Calculated properties

r²SCAN predicts that cubic Cu6Sc12Sn (Im-3) has a Cu–Cu nearest-neighbor distance of 2.36 Å, a shortest Sc–Cu bond length of 2.50 Å and a shortest Sc–Sn bond length of 3.21 Å.

r²SCAN predicts that monoclinic KO6Ra2Re (P21/c) has a shortest Re–O bond length of 1.88 Å, a shortest K–O bond length of 2.56 Å and a shortest Ra–O bond length of 2.77 Å.

r2SCAN+rVV10 predicts that tetragonal AlLa2NY (P4/mmm) has a shortest Y–N bond length of 2.40 Å, a shortest La–N bond length of 2.54 Å and a shortest La–Al bond length of 3.49 Å.

r2SCAN+rVV10 gives orthorhombic PbSc2Se4 (Pnma) a shortest Sc–Se bond length of 2.66 Å and a shortest Pb–Se bond length of 3.09 Å.